Calculated properties

Hf4Zr3N8 (C2/m), neutral Zr vacancy (site 1 of 2), 30-atom supercell, referenced to the pure elements by r2SCAN meta-GGA -> defect formation energy 4.05 eV
Ag9In2Bi (P4/mmm), neutral interstitial C, 24-atom supercell, referenced to the pure elements by r2SCAN meta-GGA -> defect formation energy 3.78 eV